| compound | symmetry | system | theory | remark | result |
|---|---|---|---|---|---|
| sapphire (alumina) | - | F hopping between interstitial positions, path: the lowest for long-range travel, charge -1 | GGA-PBEsol | not checked against measurements | migration energy ΔEm 2.23 eV; ΔVm (> 0 if the migration barrier rises under compression) 3.1 Å^3; slope of migration energy vs. tensile biaxial strain in the (001) plane -46 meV/%; lower limit over orientations of the slope of hopping barrier versus tensile strain, uniaxial loading along [100] -21 meV/%; highest change in migration barrier per unit tensile strain over all orientations, uniaxial stress along [100] -14 meV/% |
| Si(001)-(2×1) surface terminated with hydrogen except at the reaction site | - | band of the symmetric Si-B stretch of BH2 bonded to two Si (mixed with the motion of the slab's own bonds; one mode per cell) at the reacting site after the step B2H6(g) → BH3* + BH3(g) (at the two atoms of one dimer (bare Si and bare Si)), cell covering 2.4 square nanometres | GGA-PBEsol | not checked against measurements; the product may have lower forms | infrared band strength per cell for out-of-plane polarisation 0.8 km/mol |
| La/Al co-doped SrTiO3 perovskite (1 La replacing Sr and 1 Al replacing Ti per 4 f.u.) | - | lowest arrangement found, (111) film at -2% biaxial strain, space group P1, pseudocubic axes a ≤ b ≤ c | DFT-LDA | the same calculation in PBEsol on the r2SCAN+rVV10 structure missed its lab check; for one orientation of the dopants | ε∞ along a 5.62; optical dielectric constant along the b axis 5.76; high-frequency relative permittivity parallel to the c axis 5.70 |
| clean a-InGaZnO4 slab | - | surface Zn atom (bonded to 3 O, and to Cl of the adsorbate; 1.6 Å below the adsorbate-free surface's top heavy atom) beside intact adsorbed TaCl5, areal coverage of 0.86 per square nanometer | HSE06 ΔSCF on r2SCAN+rVV10 geometries | its lab check passed, but had no case like this; one small patch, and a learned potential made the glass; partly dissociated, with a bond stretched by over 18%; its calibration, in a metal, may not carry over; a bond of the surface opens | Zn 2p3/2 binding energy (referenced to the vacuum level of the adsorbate-free surface, calibrated to one measured line) 1027.52 eV |
| cubic boron nitride | #216 | interstitial F atom, defect charge of -1 | GGA-PBEsol | - | nearest-neighbor F–B distance (4 B atoms) 1.59 Å; stretching force constant between fluorine and each of its 4 nearest boron atoms -0.5 eV/Å²; nearest-neighbor F–N distance (6 N atoms) 1.96 Å; stretching force constant between fluorine and each of its 6 nearest nitrogen atoms 20.0 eV/Å² |
| hexagonal Sc7P3 | #186 | - | r2SCAN+rVV10//rev-vdW-DF2 | not checked against measurements; counts from a magnetic state of an element, which rev-vdW-DF2 finds nonmagnetic | enthalpy of formation at 298 K from solid Sc and black phosphorus (harmonic approximation) -1.088 eV per atom |
| sinoite (disilicon dinitride oxide) | - | complex formed by an interstitial H atom and the O vacancy, charge -2, C1 symmetry, local vibrational mode: the only one, mainly a stretch of Si-H | r2SCAN meta-GGA | - | KE(defect H)/KE(mode) 0.97; squared amplitude of the normalized mass-weighted eigenvector on a Si atom 1.56 Å from the defect H 0.02 |
| As in place of N at the 180° domain wall on (21-30) in wurtzite GaN | - | an IDB* with a kink every 2½ cells, whose step moves those kinks, charge 0, one defect per 87 Å² of wall | LDA on r2SCAN+rVV10 geometries | not checked against measurements | defect-to-DW binding energy (positive means attraction) 0.039 eV; absolute difference in defect energy between the two domains 0.000 eV |